DFT results

With r²SCAN+U, we obtain for the (010) surface of Ca7Mn8Si17O48 (P1) a surface energy per unit area of 0.94 J/m^2. Calculations on the (10-10) face of Lu2RuAl3 intermetallic (P63/mmc) with r²SCAN yield a surface energy per unit area of 1.49 J/m^2. With r²SCAN, we obtain for the (311) surface of CaGa2O4 (Fd-3m) a surface energy per unit area of 0.94 J/m^2. With r²SCAN, we obtain for the (001) face of K3Cu2Au11 intermetallic (P21/m) a surface energy per unit area of 0.34 J/m^2. Calculations on the (110) surface of Be2GeTe4 (I-42m) with r²SCAN+rVV10 yield a surface energy per unit area of 0.54 J/m^2. With r²SCAN, we obtain for the Ba7 Cd1 O28 Sr6(032) surface (P-1) a surface energy per unit area of 0.36 J/m^2. With r²SCAN+rVV10, we obtain for the (010) face of lead sulfide Pb6S5 (C2/m) a surface energy per unit area of 0.37 J/m^2. With r²SCAN, we obtain for the (10-16) face of YPt2Al intermetallic (P63/mmc) a surface energy per unit area of 1.51 J/m^2.